{"compound": "monoclinic IrS4", "space_group": "P2_1/c", "method": "r2SCAN+rVV10", "closest S–S contact distance [angstrom]": 2.04, "minimum Ir–S interatomic distance [angstrom]": 2.33}
{"compound": "ScZr4Ru5", "space_group": "P4/mmm", "method": "r2SCAN meta-GGA", "mean atoms-in-molecules (AIM) basin volume for Sc [Å^3]": 10.2, "mean atoms-in-molecules (AIM) basin volume for Zr [Å^3]": 12.9, "mean atoms-in-molecules (AIM) basin volume for Ru [Å^3]": 21.9}
{"compound": "monoclinic Sr2InHfO6", "space_group": "P2_1/c", "method": "r2SCAN meta-GGA", "bulk elastic modulus [GPa]": 137}
{"compound": "orthorhombic Zr2Zn", "space_group": "Cmcm", "method": "r2SCAN meta-GGA", "real part of the dielectric function at 633 nm": -3.3, "ε2 at 633 nm": 21}
{"compound": "rhombohedral Ca2La3", "space_group": "R-3m", "method": "r2SCAN meta-GGA", "imaginary part of the interband dielectric function at 0.5 eV": 73, "imaginary part of the interband dielectric function at 0.75 eV": 48, "imaginary part of the interband dielectric function at 1 eV": 41, "imaginary part of the interband dielectric function at 1.25 eV": 36, "imaginary part of the interband dielectric function at 1.5 eV": 25, "imaginary part of the interband dielectric function at 2 eV": 15}
{"compound": "SrPdO3", "space_group": "Pnma", "method": "r2SCAN+SOC", "VB spin splitting [meV]": 0.00, "α (VB spin splitting) [eV Å]": 0.00, "conduction band spin-splitting energy [meV]": 0.00, "spin-splitting parameter α of the conduction band [eV Å]": 0.00}
{"compound": "tetragonal Na2SrPuF8", "space_group": "I-4m2", "method": "r2SCAN+U", "atomic volume [A^3/atom]": 14.3}
{"compound": "tetragonal Re4Ge7", "space_group": "P-4c2", "method": "r2SCAN meta-GGA", "rhenium 5d occupation number per atom": 6.3, "Re 5d-band center vs. VBM (occupied states) [eV]": -2.96, "germanium 4s occupation number per atom": 1.3, "Ge 4s-band center vs. VBM (occupied states) [eV]": -9.44, "germanium 4p occupation number per atom": 2.6, "Ge 4p-band center vs. VBM (occupied states) [eV]": -4.78}